[HISS] MoNaKO₂F₄(100) in P4/nmm, 12.0 Å film (remark: doubtful: it includes the strain energy of another functional's geometry): surface energy = 0.05 J/m²